DFT results

* LaCuZn2Ge (Imm2): PET-OMat-S (machine-learned potential) E_form -0.45 eV atom⁻¹
* FeNi2 (P-3m1): PBEsol E_form -0.01 eV atom⁻¹
* Tl2Al2P2SbAs (Pmm2), 1 + 1 superlattice: MS1 (remark: doubtful: the gap is so narrow that the bands may be inverted) average electron effective mass 0.04 m_e
* CrSCl, atomically thin sheet, parallel-stacked bilayer, Cl on top of Cr: rVV10 (remark: doubtful) ionization potential 6.44 eV